First-principles data

Formula  Symmetry  System  Functional  Density of states within about 0.4 eV of the Fermi level [states/eV per atom]
cubic perovskite BaMoO3  Pm-3m  Se substituting for Mo, 12.5% Se  r2SCAN  0.365